formula & symmetry & system & theory & remark & substitution energy [eV] \\
\hline
tetragonal Mg2Ir5GaB2 & P4/mbm & In at the Ga position (In_Ga), 1/4 substitution & DFT-LDA & doubtful: it includes the strain energy of another functional's geometry & 1.42 \\